* Ti2InN in P6_3/mmc, no. 194, Se_{i} defect: DFT (r2SCAN) (remark: with one N atom pushed out of its site, with the framework broken) E_bind (single Se interstitial) -3.91 eV
* LaMgGeSi in I4_1/amd, no. 141, Se_{i} defect: DFT (r2SCAN) E_bind (single Se interstitial) 1.19 eV, V(host + one Se atom) − V(host) 24.2 Å3, change in total magnetization of the cell upon insertion of one Se atom 0.00 μ_B
* DyPtBi in F-43m, no. 216, Se_{i} defect: DFT (r2SCAN) (remark: 4f moments left out) E_bind (single Se interstitial) -1.41 eV, V(host + one Se atom) − V(host) 21.6 Å3, change in total magnetization of the cell upon insertion of one Se atom 0.00 μ_B
* Mg2As2O7·2H2O in P2_1/c, no. 14, Se_{i} defect: DFT (r2SCAN) (remark: with the framework broken) E_bind (single Se interstitial) -2.82 eV
* half-Heusler NiZnSb, Se_{i} defect: DFT (r2SCAN) (remark: with one Ni atom pushed out of its site, with the framework broken) E_bind (single Se interstitial) -2.30 eV
* Ge2AsTe6 in C2/c, interstitial Se: r2SCAN+rVV10 (remark: with one Te atom pushed out of its site, with the framework broken) E_bind (single Se interstitial) -0.21 eV
* ordered Mg0.75Cd0.25Se in P-43m, no. 215, Se_{i} defect: r2SCAN+rVV10 E_bind (single Se interstitial) -1.45 eV, V(host + one Se atom) − V(host) 24.2 Å3, change in total magnetization of the cell upon insertion of one Se atom 0.00 μ_B
* α-Si3N4, Se_{i} defect: DFT (r2SCAN) E_bind (single Se interstitial) -4.50 eV, V(host + one Se atom) − V(host) 9.0 Å3, change in total magnetization of the cell upon insertion of one Se atom 0.00 μ_B
* Co14Ni in P4_2/mnm, no. 136, Se_{i} defect: DFT (r2SCAN) (remark: with the framework broken) E_bind (single Se interstitial) -2.52 eV
* Hf2Ti3N4 in P-3m1, no. 164, Se_{i} defect: DFT (r2SCAN) E_bind (single Se interstitial) -1.29 eV, V(host + one Se atom) − V(host) 19.8 Å3, change in total magnetization of the cell upon insertion of one Se atom 0.00 μ_B
* Gd3Y13O24 in P1, interstitial Se: DFT (r2SCAN) E_bind (single Se interstitial) -3.76 eV, V(host + one Se atom) − V(host) 22.7 Å3, change in total magnetization of the cell upon insertion of one Se atom 0.00 μ_B
* TiV2C2 in Immm, no. 71, Se_{i} defect: DFT (r2SCAN) E_bind (single Se interstitial) -0.98 eV, V(host + one Se atom) − V(host) 14.5 Å3, change in total magnetization of the cell upon insertion of one Se atom 0.00 μ_B
* L12 HfAl3 in Pm-3m, interstitial Se: DFT (r2SCAN) (remark: sensitive to the k-mesh, with the framework broken) E_bind (single Se interstitial) -3.93 eV
* B1 InAs, Se_{i} defect: DFT (r2SCAN) (remark: with one As atom pushed out of its site, with the framework broken) E_bind (single Se interstitial) 0.43 eV
* Zr8C3N2 in C2/m, no. 12, Se_{i} defect: DFT (r2SCAN) E_bind (single Se interstitial) 1.52 eV, V(host + one Se atom) − V(host) 17.3 Å3, change in total magnetization of the cell upon insertion of one Se atom 0.00 μ_B